DFT results

α-quartz SiO2 (P3221), Ga on Si's site next to Zr on Si's site, net spin 1 μB at charge 0 and 0 μB at charge -1
functional: DD-r²SCAN
remark: the pair isn't bound at some charges; such values missed their lab check
emission FWHM at 0 K for electron capture in charge state 0: 0.65 eV
photoluminescence linewidth at 0 K for recombination of a valence-band hole with the defect in charge state -1: 0.63 eV

diamond cubic Si (Fd-3m), N on Si's site next to S on Si's site, net spin 0 μB at charge +1 and 1 μB at charge 0
functional: HSE06 hybrid DFT
remark: depends on the cell's size; such values missed their lab check
photoluminescence linewidth at 0 K for recombination of a valence-band hole with the defect in charge state 0: 0.06 eV

4H-SiC, O–H complex (O_i–H_i), total spin moment of 1 μB in the 0 charge state and 0 μB in the -1 charge state, with a metastable structure in the 0 charge state
functional: HISS
remark: one charge is never the lowest (negative U); such values missed their lab check
emission FWHM at 0 K for electron capture in charge state 0: 0.71 eV

hafnium zirconium oxide HfZrO4 (Pc), vacancy–Sc complex (V_O–Sc_Hf), 2Hf+2Zr-coordinated O site (mean 2.19 Å), net spin polarization 1 μB in the -2 charge state and 0 μB in the -3 charge state, -3 state taken in its metastable configuration
functional: DD-r²SCAN
remark: the pair isn't bound at some charges; the host also self-traps holes; such values missed their lab check
photoluminescence linewidth at 0 K for recombination of a valence-band hole with the defect in charge state -3: 0.48 eV

monoclinic HfO2 (P21/c), vacancy–W complex (V_O–W_Hf), oxygen site having 4 hafnium neighbours, mean distance 2.20 Å, excess of spin-up over spin-down worth 2 μB at charge +2 and 1 μB at charge +1, charge +2 relaxed to a metastable form
functional: HISS
remark: the host also self-traps holes; such values missed their lab check
photoluminescence linewidth at 0 K for recombination of a valence-band hole with the defect in charge state +1: 0.49 eV

gallium arsenide GaAs, Pd on the Ga site, net magnetization 3 μB (q = 0), 2 μB (q = -1)
functional: r2SCAN meta-GGA
remark: the spin is unsure; such values missed their lab check
emission FWHM at 0 K for electron capture in charge state 0: 0.10 eV
photoluminescence linewidth at 0 K for recombination of a valence-band hole with the defect in charge state -1: 0.10 eV

theta-Al2O3 (C2/m), Hf on the Al site, Al site with 6 O ligands, mean bond length 1.93 Å, net spin moment 1 μB when the charge is 0 and 0 μB when it is -1
functional: HISS
remark: such values missed their lab check
photoluminescence linewidth at 0 K for recombination of a valence-band hole with the defect in charge state -1: 0.75 eV

aluminum nitride AlN, vacancy–Zn complex (V_Al–Zn_Al), total spin moment of 2 μB in the -2 charge state and 1 μB in the -3 charge state, with a metastable structure in the -3 charge state
functional: HISS
remark: the pair isn't bound at some charges; such values missed their lab check
emission FWHM at 0 K for electron capture in charge state -2: 0.61 eV
photoluminescence linewidth at 0 K for recombination of a valence-band hole with the defect in charge state -3: 0.59 eV

zinc-blende AlAs (F-43m), Ti on Al's site, net spin 1 μB at charge 0 and 2 μB at charge -1
functional: HISS
remark: such values missed their lab check
emission FWHM at 0 K for electron capture in charge state 0: 0.16 eV
photoluminescence linewidth at 0 K for recombination of a valence-band hole with the defect in charge state -1: 0.17 eV

cubic BAs (F-43m), Mn on the B site, net magnetization 4 μB (q = 0), 5 μB (q = -1)
functional: HSE06 hybrid DFT
remark: such values missed their lab check
emission FWHM at 0 K for electron capture in charge state 0: 0.11 eV
photoluminescence linewidth at 0 K for recombination of a valence-band hole with the defect in charge state -1: 0.10 eV

rutile GeO2 (P42/mnm), Cu on Ge's site, net spin 2 μB at charge -1 and 1 μB at charge -2
functional: r2SCAN meta-GGA
remark: such values missed their lab check
photoluminescence linewidth at 0 K for recombination of a valence-band hole with the defect in charge state -2: 0.55 eV

C (Fd-3m), H–vacancy complex (H_i–V_C), net magnetization 1 μB (q = 0), 2 μB (q = -1)
functional: HISS
remark: may be a broken-symmetry spin state; such values missed their lab check
emission FWHM at 0 K for electron capture in charge state 0: 0.24 eV
photoluminescence linewidth at 0 K for recombination of a valence-band hole with the defect in charge state -1: 0.26 eV

zinc oxide ZnO, C on the O site, total spin moment of 1 μB in the +3 charge state and 0 μB in the +2 charge state, with a metastable structure in the +3 charge state
functional: DD-r²SCAN
remark: one charge is never the lowest (negative U); such values missed their lab check
emission FWHM at 0 K for electron capture in charge state +3: 0.36 eV

monoclinic ZrO2, Au on the Zr site, total spin moment of 1 μB in the -2 charge state and 0 μB in the -3 charge state, with a metastable structure in the -2 charge state
functional: HSE06 hybrid DFT
remark: it has rearranged away from the named sites; one vibration describes it poorly; the host also self-traps holes; such values missed their lab check
photoluminescence linewidth at 0 K for recombination of a valence-band hole with the defect in charge state -3: 0.38 eV

cadmium telluride CdTe, Sb on the Cd site, net magnetization 1 μB (q = +2), 0 μB (q = +1)
functional: DD-r²SCAN
remark: such values missed their lab check
emission FWHM at 0 K for electron capture in charge state +2: 0.14 eV

bixbyite In2O3 (Ia-3), As on O's site, net spin 1 μB at charge +2 and 0 μB at charge +1
functional: DD-r²SCAN
remark: it has rearranged away from the named sites; one charge is never the lowest (negative U); such values missed their lab check
emission FWHM at 0 K for electron capture in charge state +2: 0.42 eV

gallium nitride GaN, Mn–Ge complex (Mn_Ga–Ge_Ga), net magnetization 4 μB (q = +1), 5 μB (q = 0)
functional: DD-r²SCAN
remark: such values missed their lab check
emission FWHM at 0 K for electron capture in charge state +1: 0.51 eV
photoluminescence linewidth at 0 K for recombination of a valence-band hole with the defect in charge state 0: 0.43 eV

cubic Y2O3, Fe on the Y site, Y site with 6 O ligands, mean bond length 2.28 Å, net spin moment 4 μB when the charge is +1 and 5 μB when it is 0
functional: HSE06 hybrid DFT
remark: such values missed their lab check
emission FWHM at 0 K for electron capture in charge state +1: 0.64 eV

hexagonal La2O3, Fe on the La site, net magnetization 7 μB (q = +2), 6 μB (q = +1)
functional: HISS
remark: such values missed their lab check
emission FWHM at 0 K for electron capture in charge state +2: 0.46 eV

rutile (TiO2), Os on the Ti site, net magnetization 1 μB (q = +3), 2 μB (q = +2)
functional: DD-r²SCAN
remark: depends on the cell's size; such values missed their lab check
emission FWHM at 0 K for electron capture in charge state +3: 0.47 eV

tetragonal SrTiO3 (I4/mcm), Cu on the Ti site, net magnetization 2 μB (q = -1), 1 μB (q = -2)
functional: HSE06 hybrid DFT
remark: depends on the cell's size; may include a distortion of the host itself; such values missed their lab check
emission FWHM at 0 K for electron capture in charge state -1: 0.52 eV

indium gallium zinc oxide InGaZnO4 (P2/m), N–Mg complex (N_O–Mg_Zn), cation-ordered structure, O site coordinated by 2 Ga + 2 Zn, average distance 1.99 Å, total magnetic moment 2 μB for q = +3 and 1 μB for q = +2, metastable configuration for q = +3
functional: DD-r²SCAN
remark: one charge is never the lowest (negative U); the pair isn't bound at some charges; such values missed their lab check
emission FWHM at 0 K for electron capture in charge state +3: 0.59 eV